Calculated properties

DFT-PBEsol run on wurtzite GaN in P63mc, hexagonal, Mn atom occupying a Ga lattice site (MnGa), substitution level 1/18 finished: net spin magnetic moment per cell = 4 Bohr magnetons, maximum site-projected spin moment = 3.456 Bohr magnetons
PBEsol0 run on tetragonal ordered Ge0.5Si2.5N4 in I-4, tetragonal, Sb atom occupying a Si lattice site (SbSi) (site 2 of 2), substitution level 1/10 (remark: doubtful) finished: net spin magnetic moment per cell = 0.250 Bohr magnetons, maximum site-projected spin moment = 0.051 Bohr magnetons
DFT-PBE run on rocksalt PbTe, In atom occupying a Pb lattice site (InPb), substitution level 1/16 (remark: doubtful) finished: net spin magnetic moment per cell = 0.496 Bohr magnetons, maximum site-projected spin moment = 0.084 Bohr magnetons
DFT-PBEsol run on trigonal GaAl5P6 in P3m1, trigonal, neutral vacant Al site (VAl) (site 5 of 5), 36-atom host supercell (remark: doubtful: the moment doesn't fit the electron count, so bands are partly filled on this k-mesh) finished: net spin magnetic moment per cell = 0.750 Bohr magnetons, maximum site-projected spin moment = 0.201 Bohr magnetons
DFT-PBE run on trigonal CdHgZnS3 in P3m1, trigonal, neutral vacant Zn site (VZn), 24-atom host supercell (remark: doubtful: the moment doesn't fit the electron count, so bands are partly filled on this k-mesh) finished: net spin magnetic moment per cell = 0.999 Bohr magnetons, maximum site-projected spin moment = 0.135 Bohr magnetons
DFT-r2SCAN run on orthorhombic Ba2ScTaO6 in Pmm2, orthorhombic, Cl atom occupying an O lattice site (ClO) (site 1 of 5), substitution level 1/24 (remark: doubtful) finished: net spin magnetic moment per cell = 0.004 Bohr magnetons, maximum site-projected spin moment = 0.000 Bohr magnetons
DFT-PBEsol run on trigonal ordered Ga0.5Al0.5N in P3m1, trigonal, neutral vacant Al site (VAl), 36-atom host supercell finished: net spin magnetic moment per cell = 3 Bohr magnetons, maximum site-projected spin moment = 0.445 Bohr magnetons
LAK run on monoclinic Al12As9SbP2 in Pm, monoclinic, neutral vacant Al site (VAl) (site 6 of 9), 24-atom host supercell (remark: doubtful: the moment doesn't fit the electron count, so bands are partly filled on this k-mesh) finished: net spin magnetic moment per cell = 1.335 Bohr magnetons, maximum site-projected spin moment = 0.282 Bohr magnetons
DFT-PBEsol run on cubic HfSiO4 in F-43m, cubic, neutral vacant Si site (VSi), 24-atom host supercell finished: net spin magnetic moment per cell = 4 Bohr magnetons, maximum site-projected spin moment = 1.030 Bohr magnetons
DFT-PBE run on Zn3SSeTe in P3m1, neutral Zn vacancy (next to 1 S and 3 Se), 36-atom cell (remark: doubtful) finished: net spin magnetic moment per cell = 0.000 Bohr magnetons
DFT-PBEsol run on cubic ordered KI0.25Cl0.75 in Pm-3m, cubic, neutral vacant K site (VK) (next to 4 Cl and 2 I), 32-atom host supercell finished: net spin magnetic moment per cell = 0.999 Bohr magnetons, maximum site-projected spin moment = 0.280 Bohr magnetons
DFT-PBE run on thortveitite-type In2Si2O7, neutral vacant Si site (VSi), 33-atom host supercell finished: net spin magnetic moment per cell = 4 Bohr magnetons, maximum site-projected spin moment = 0.815 Bohr magnetons